Q: What does PET-OMat-S (machine-learned potential) give for the (110) surface plane of V2Sn [#139] (9.1 Å thin film)?
A: The specific surface energy is 1.30 J/m2.

Task: estimate the PET-MAD-S 1.6 (machine-learned potential) result for the (11-20) surface of B2NP [R3m] (5.8 Å film).
Answer: specific surface energy -0.38 J/m2

Q: What does HSEsol give for the (10-10) surface plane of D019 Ti3Sn [#194] (5.1 Å thin film) (remark: doubtful: it includes the strain energy of another functional's geometry)?
A: The specific surface energy is 1.85 J/m2.

Task: estimate the r²SCAN+SOC result for the (11-20) surface plane of La2AsTe [#166] (11.0 Å thin film) (remark: doubtful: it includes the strain energy of another functional's geometry).
Answer: specific surface energy 0.99 J/m2